DFT results

r²SCAN run on RuBa3NaO6 (R-3c, no. 167), potassium dopant on a barium site (K_Ba), 1 in 12 (remark: not the ground state) finished: lattice constant a = 10.14 Å, lattice constant c = 11.84 Å, mean distance from the doped site to its 8 nearest neighbours = 2.826 Å, change in volume per atom = -0.322 %
PBEsol run on Ni3V(100) surface (Pmmn, no. 59), 8.1 Å film finished: work function = 5.06 eV